Simulation summary

When a surface Al atom (bonded to 2 F and O, and to Cl of the adsorbate; 0.2 Å above the adsorbate-free surface's top heavy atom) beside reacted SiHCl3 (split into Cl2HSi (on O) and Cl (on Al)) on amorphous Al2O3 with 7.2 F atoms/nm² (coverage = 0.90/nm2) is calculated with r2SCAN ΔSCF on r2SCAN+rVV10 geometries (remark: its lab check passed, but had no case like this; one small patch, and a learned potential made the glass; the surface is metastable, as it has a lower form; its calibration, in a metal, may not carry over; other products may be lower), the Al 2p3/2 core ionization energy (relative to the vacuum level of the surface with no adsorbate, calibrated using one experimental peak) is 80.84 eV. We ran PBEsol ΔSCF on r2SCAN+rVV10 geometries on a surface Al atom (bonded to 6 Al, and to N of the adsorbate; 0.6 Å above the adsorbate-free surface's top heavy atom; one of 2 alike) beside intact adsorbed Hf(NEtMe)4 on clean Al(111) surface (coverage = 0.69/nm2) (remark: its lab check passed, but had no case like this) and found that its E_B(Al 2p3/2) (E_F = 0, calibrated to one experimental line) is 73.01 eV and its ΔBE(Al 2p3/2) vs. the substrate peak is 0.36 eV. We ran PBEsol ΔSCF on r2SCAN+rVV10 geometries on an Al atom (bonded to O and 2 C, and to O of the surface) of intact adsorbed AlMe2(OiPr) on bare monoclinic HfO2(001) (coverage 0.95 per nm²) (remark: its lab check passed, but had no case like this; the surface is metastable, as it has a lower form; its calibration, in a metal, may not carry over; at best metastable, as a reacted form is lower; a bond of the surface opens) and found that its Al 2p3/2 core ionization energy (relative to the vacuum level of the surface with no adsorbate, calibrated using one experimental peak) is 78.35 eV. When a surface Al atom (bonded to 3 N; 1.8 Å below the adsorbate-free surface's top heavy atom; one of 2 alike) beside intact adsorbed aniline on AlN(0001) with 3/4 ML of F (1 ML = one per top-layer Al atom) (coverage = 1.00/nm2) is calculated with PBEsol ΔSCF on r2SCAN+rVV10 geometries (remark: its lab check passed, but had no case like this; the slab has an unscreened polarization field; the slab's own field lowers the top's lines by roughly 0.55 eV against the substrate's; its calibration, in a metal, may not carry over; a bond of the surface opens), the Al 2p3/2 core ionization energy (relative to the vacuum level of the surface with no adsorbate, calibrated using one experimental peak) is 80.43 eV.